Computed values

- TmSc3O6 (P2_1/m): r2SCAN meta-GGA (remark: 4f moments left out) magnetic moment 0.00 μ_B/atom
- Co7Al6 (I4/mmm): DFT (PBEsol) (remark: the magnetic order is undecided) magnetic moment 0.00 μ_B/atom
- In2S3 (R-3): r2SCAN meta-GGA magnetic moment 0.00 μ_B/atom
- HfTi2N4 (P-1): r2SCAN meta-GGA magnetic moment 0.00 μ_B/atom
- AcAuSn (F-43m): r2SCAN meta-GGA magnetic moment 0.00 μ_B/atom
- Zn2SnSiN4 (Pc): r²SCAN+rVV10 magnetic moment 0.00 μ_B/atom
- Mg2SiO4 (Fd-3m): HSEsol magnetic moment 0.00 μ_B/atom
- Mg2Mn (P4/nmm): r2SCAN meta-GGA magnetic moment 0.00 μ_B/atom